* trigonal Zn4Cd2S3Se3 [P3m1], biaxially strained by +0.5% in the (10-10) plane: Stillinger-Weber (force field) energy difference ΔE with respect to the unstrained lattice 0.441 meV per atom, mean in-plane normal stress in the tension-positive convention 0.625 GPa
* trigonal Zn2Fe2Ge [P-3m1]: HSE06 (remark: without LO-TO splitting) highest-frequency Γ mode without LO–TO splitting 260 cm^-1
* tetragonal Rh2Ru4TiTa [P4/mmm]: PET-OMat-S (machine-learned potential) (remark: without LO-TO splitting) highest-frequency Γ mode without LO–TO splitting 222 cm^-1
* tetragonal CuCa2O2F2 [I4/mmm]: GGA-PBEsol frequency of the lowest Γ-point optical mode (negative values denote imaginary frequencies) -113.9 cm^-1
* monoclinic MnC2N2SeS [Cm]: PBEsol+SOC (remark: not the ground state) net magnetization 0.71 μB/atom
* trigonal GeSi2 [P-3m1], +3% (0001) biaxial strain, out-of-plane dimension fixed: HSE06 computed minimum vertical band gap 1.298 eV
* hexagonal Mg6SeS5 [P-62m]: GGA-PBEsol εs 14.1
* orthorhombic Mo8NbTa [Cmmm], biaxially strained by +2% in the (001) plane: BEEF-vdW V/N 16.7 Å³ per atom
* orthorhombic InCuSSe [I212121]: SevenNet-0 (machine-learned potential) V/N 23.5 Å³ per atom
* SrW2O6 [C2/m], -1% biaxial strain in the (001) plane: HISS+SOC (remark: without LO-TO splitting) highest-frequency Γ mode without LO–TO splitting 827 cm^-1
* TaPt2SSe5 [P3m1], +1.6% biaxial strain in the (0001) plane: r²SCAN+D3(BJ) cell parameter a 3.672 angstrom, c lattice constant 16.68 angstrom, ρ 8.511 g/cm³, average distance from each atom to its closest neighbor 2.525 angstrom, minimum first-shell distance around Se 2.492 angstrom, maximum distance from Se to its first-shell neighbors 2.628 angstrom
* SrGa4O7 [C2/c], +1.6% uniaxial strain along [001]: HSE06 (remark: without LO-TO splitting) highest-frequency Γ mode without LO–TO splitting 833 cm^-1